Simulation summary

crystal, symmetry, case, experiment, method, remark, result
wurtzite AlN containing 16.7 at.% gadolinium relative to total cations, -, "(0001)-oriented film at +2% biaxial strain, single Al40Gd8N48 special quasirandom structure", -, LDA, not checked against measurements, a-axis lattice parameter 3.272 angstrom; cell parameter c 4.975 angstrom
"ZrO2:Al (Pca2₁, Al on 12.5% of cation sites, 3.12% of O sites vacant for charge balance), dopants filling adjacent (010) cation planes in turn", -, "Zr28Al4O62 periodic cell, no epitaxial constraint, relaxed lattice", -, r2SCAN, not checked against measurements; the polar phase is strongly distorted, a-axis lattice parameter 5.242 angstrom; lattice parameter b 5.030 angstrom; cell parameter c 5.078 angstrom
polar orthorhombic (Pca21) HfO2 with Sc on 6.25% of the cation sites and compensating vacancies on 1.56% of the O sites, -, "(001) film at -2% biaxial strain, one quasi-random Hf30Sc2O63 cell", -, PBEsol, not checked against measurements, a-axis lattice parameter 5.117 angstrom; lattice parameter b 4.917 angstrom; cell parameter c 5.122 angstrom
polar o-phase of Hf0.5Zr0.5O2 (Pca2₁), -, "(101)-oriented film at -2% biaxial strain, single Hf16Zr16O64 special quasirandom structure", -, r2SCAN, not checked against measurements, a-axis lattice parameter 5.264 angstrom; lattice parameter b 4.950 angstrom; cell parameter c 5.073 angstrom
α-Ti, "P63/mmc, No. 194", -, "a = 2.95, c = 4.72 Å (α, hcp, phase stable below 880 C)", PBEsol, the lattice has imaginary phonons at 295 K in one or more functionals, a-axis length 2.901 angstrom; cell parameter along the c axis 4.590 angstrom
polar orthorhombic (Pca21) ZrO2 with Co on 6.25% of the cation sites and compensating vacancies on 3.12% of the O sites, -, "stress-free, one quasi-random Zr30Co2O62 cell", -, PBEsol, not checked against measurements, a-axis lattice parameter 5.240 angstrom; lattice parameter b 5.045 angstrom; cell parameter c 5.089 angstrom
"Y-substituted GaN in the layered hexagonal phase, kept flat, with Y at 50% cation-site occupancy", -, "unstressed, disorder represented by a single Ga24Y24N48 quasirandom cell", -, PBEsol, not checked against measurements, a-axis lattice parameter 3.662 angstrom; cell parameter c 4.802 angstrom
"La-substituted Al0.75Sc0.25N in the layered hexagonal phase, kept flat, with La at 8.33% cation-site occupancy", -, "epitaxially strained to the (0001) plane of the wurtzite phase at +3% biaxial strain, single Al32Sc12La4N48 SQS", -, r2SCAN+rVV10, not checked against measurements, a-axis lattice parameter 3.391 angstrom; cell parameter c 4.525 angstrom
a random fcc Cu0.917Au0.083 alloy, -, -, -, r2SCAN, -, a-axis lattice constant 3.635 angstrom; average bond length between gold atoms 2.746 angstrom; mean first-neighbor Au-Cu distance 2.626 angstrom; average bond length between copper atoms 2.560 angstrom
zinc blende GaN with Mg on 4.17% of the cation sites and Ti on 4.17% of the cation sites, -, "stress-free, one quasi-random Ga44Mg2Ti2N48 cell", -, r2SCAN, not checked against measurements, a-axis lattice parameter 4.511 angstrom
"AlN (wurtzite), Mg content 16.7% and Hf content 16.7% of cation sites", -, "unstressed, disorder represented by a single Al32Mg8Hf8N48 quasirandom cell", -, LDA, not checked against measurements, a-axis lattice parameter 3.219 angstrom; cell parameter c 4.985 angstrom
layered hexagonal (held flat) AlN, -, clamped to the wurtzite phase's (0001) plane at -3% biaxial strain, -, PBEsol, not checked against measurements, a-axis lattice parameter 3.020 angstrom; cell parameter c 4.567 angstrom